{"formula": "niobium arsenide", "sg": "I4_1md", "case": "Mo substituting for Nb (Mo(Nb)), on 1 of 18 sublattice sites", "xc": "PET-OMat-S (machine-learned potential)", "substitution energy E_sub [eV]": 1.0}
{"formula": "ordered Mg0.25Cd0.75Te", "sg": "R3m", "case": "In substituting for Cd (In(Cd)) (site 2 of 3), on 1 of 12 sublattice sites", "xc": "DFT-PBEsol", "substitution energy E_sub [eV]": 0.9}
{"formula": "ordered NbW0.5Mo0.5S4", "sg": "Pmm2", "case": "Ta substituting for Nb (Ta(Nb)) (site 2 of 2), on 1 of 4 sublattice sites", "xc": "DFT (LDA)", "remark": "doubtful: it includes the strain energy of another functional's geometry", "substitution energy E_sub [eV]": 0.0}
{"formula": "Al5Cu2Ag2Ni", "sg": "Cm", "case": "Zn substituting for Al (Zn(Al)) (next to 4 Ag, 1 Cu and 1 Ni), on 1 of 15 sublattice sites", "xc": "DFT-r2SCAN", "remark": "doubtful: it includes the strain energy of another functional's geometry", "substitution energy E_sub [eV]": 0.3}